Simulation summary

When the silicon–manganese complex (SiGa–MnGa) in GaN (gallium nitride) (charge 0, spin 5/2, about Cs symmetry, nucleus: Ga with 4 N at 1.91 to 1.96 Å, 3.18 Å from the atom with the most spin) is calculated with r²SCAN on HSE06 geometries, the quadrupole coupling eQVzz/h of ⁶⁹Ga is -10.5 MHz and the net spin on the atom (in its Voronoi cell) is 0.010 electrons.
When a Tc-for-Ga substitution in beta-gallium oxide (space group C2/m, No. 12) (charge +2, spin 1, on the Ga site with 6 O at a mean 2.00 Å, about C1 symmetry, nucleus: Ga with 4 O at 1.81 to 1.93 Å, 3.4 Å from the atom with the most spin) is calculated with HSE06, the quadrupole coupling eQVzz/h of ⁶⁹Ga is 36.5 MHz, the field-gradient asymmetry η is 0.14, the net spin on the atom (in its Voronoi cell) is 0.007 electrons, the net s spin on the atom (in its PAW sphere) is 0.003 electrons, the net p spin on the atom (in its PAW sphere) is 0.006 electrons and the net d spin on the atom (in its PAW sphere) is 0.001 electrons.